We ran HISS on the (Sc$_{\mathrm{Hf}}$ + Cu$_{\mathrm{i}}$) complex in monoclinic hafnium(IV) oxide (net spin moment: 0 μB for charge 0, 1 μB for charge -1, metastable defect configuration for charge 0) (remark: one charge is never the lowest (negative U); such values missed their lab check) and found that its E$_{rel}$ (q = 0, from the q = -1 geometry) is 1.38 eV, its Huang–Rhys S of the final charge state 0 after a vertical transition at the geometry of charge state -1 is 38, its effective phonon frequency ħΩ for charge state 0 in the 0/-1 configuration coordinate diagram is 31 meV and its effective phonon frequency ħΩ for charge state -1 in the 0/-1 configuration coordinate diagram is 29 meV.
We ran r2SCAN meta-GGA on P on N's site next to a vacancy of N in wurtzite GaN (P63mc) (net spin 0 μB at charge +3 and 1 μB at charge +2) (remark: one charge is never the lowest (negative U); one charge would lose its carrier to a band; such values missed their lab check) and found that its E$_{rel}$ (q = +3, from the q = +2 geometry) is 0.70 eV, its Huang–Rhys S of the final charge state +3 after a vertical transition at the geometry of charge state +2 is 33, its effective phonon frequency ħΩ for charge state +3 in the +3/+2 configuration coordinate diagram is 18 meV, its E$_{rel}$ (q = +2, from the q = +3 geometry) is 0.86 eV, its Huang–Rhys S of the final charge state +2 after a vertical transition at the geometry of charge state +3 is 39 and its effective phonon frequency ħΩ for charge state +2 in the +3/+2 configuration coordinate diagram is 19 meV.
We ran HSE06 hybrid DFT on the (N$_{\mathrm{O}}$ + V$_{\mathrm{O}}$) complex in alpha-aluminum(III) oxide (net spin moment: 1 μB for charge +2, 0 μB for charge +1, metastable defect configuration for charge +2) (remark: such values missed their lab check) and found that its E$_{rel}$ (q = +2, from the q = +1 geometry) is 1.46 eV, its Huang–Rhys S of the final charge state +2 after a vertical transition at the geometry of charge state +1 is 22, its effective phonon frequency ħΩ for charge state +2 in the +2/+1 configuration coordinate diagram is 58 meV, its E$_{rel}$ (q = +1, from the q = +2 geometry) is 1.55 eV, its Huang–Rhys S of the final charge state +1 after a vertical transition at the geometry of charge state +2 is 22 and its effective phonon frequency ħΩ for charge state +1 in the +2/+1 configuration coordinate diagram is 64 meV.
When C$_{\mathrm{O}}$ in hexagonal lanthanum sesquioxide (net spin moment: 1 μB for charge +1, 2 μB for charge 0, metastable defect configuration for charge 0) is calculated with DD-r²SCAN (remark: one charge is never the lowest (negative U); from an extrapolated curve; such values missed their lab check), the E$_{rel}$ (q = 0, from the q = +1 geometry) is 1.19 eV and the Huang–Rhys S of the final charge state 0 after a vertical transition at the geometry of charge state +1 is 49.